DFT results

compound, symmetry, case, functional, surface energy [J/m²]
KVOF4(010) surface, No. 14, -, r²SCAN, 0.1
TaSe3, P21/m, (001) surface, r2SCAN+D4, 0.2
Ca10Si3O12(SO4)3F2(10-12) surface, No. 174, -, r²SCAN, 0.9
ScRh36Sn23(0001) surface, No. 146, -, r²SCAN, 1.2